According to harmonic transition-state theory on optB88-vdW//rev-vdW-DF2, the fragmentation of surface-bound Ru(acac)(CO)2 into Ru(CO)2 and acac adsorbates on ruthenium (10-15) (acac: acetylacetonate) (remark: the same calculation in rev-vdW-DF2 missed its lab check on barriers; the barrier may be far too high, as the path may not begin at the reactant's lowest pose; DFT didn't follow the whole path) has a log10(k1/s⁻¹), forward step, T = 200 °C of 4.4, a log10(k1/s⁻¹), forward step, T = 300 °C of 5.9, a log10(k1/s⁻¹), forward step, T = 400 °C of 7.0 and a base-10 logarithm of the per-site reverse rate constant in s⁻¹ at 300 °C and unit coverages of 2.2.
At the harmonic transition-state theory on r²SCAN+rVV10//rev-vdW-DF2 level, the reaction PFO* → PO* + F* on Mo(110) (remark: the same calculation in rev-vdW-DF2 missed its lab check on barriers) shows a log10(k1/s⁻¹), forward step, T = 200 °C of 5.5, a log10(k1/s⁻¹), forward step, T = 300 °C of 6.8, a log10(k1/s⁻¹), forward step, T = 400 °C of 7.7 and a base-10 logarithm of the per-site reverse rate constant in s⁻¹ at 300 °C and unit coverages of -0.3.
According to harmonic transition-state theory on rev-vdW-DF2, RhCl(PF3)2(a) → RhCl(PF3)(a) + PF3(a) on silicon-precovered rhodium (111) at 10.2 Si nm⁻² (1.57 nm² cell) (remark: this method missed its lab check on clean surfaces' barriers; an adsorbed state may be short-lived; it may split as it lands; the surface itself rearranges; only an estimate, as no saddle converged; may be too fast, as any rise to the separated fragments isn't counted) has a log10(k1/s⁻¹), forward step, T = 200 °C of 6.6, a log10(k1/s⁻¹), forward step, T = 300 °C of 7.6 and a log10(k1/s⁻¹), forward step, T = 400 °C of 8.2.